DFT results

formula	space group	case	theory	remark	result
rock-salt scandium nitride	Fm-3m	neutral nitrogen vacancy, 32-atom supercell, Sc-rich conditions	DFT (LDA)	doubtful: it includes the strain energy of another functional's geometry	energy of formation -0.67 eV
SnSiO4	I41/a	-	SevenNet-0+D3(BJ) (machine-learned potential)	-	heat of formation -2.18 eV atom⁻¹
NiCu	Pm-3m	germanium at the copper position, 12.5% Ge doping	DFT-PBEsol	-	a-axis length 2.792 Å; mean distance between the dopant and its 8 nearest neighbours 2.398 Å; relative change in mean atomic volume 0.747 %
Mn3Co2Ni7	P2/m	neutral nickel vacancy (site 2 of 5), 24-atom supercell, elemental reference states	DFT-PBEsol	-	energy of formation 2.24 eV